{"formula": "α-cristobalite SiO₂(101) with 4.9 Q³ silanols/nm²", "case": "intact adsorbed RuCp2, coverage 0.61 per nm²", "xc": "r2SCAN on r2SCAN+rVV10 geometries", "change in the vacuum energy level from the adsorbate-free to the adsorbate-covered surface [eV]": -0.49}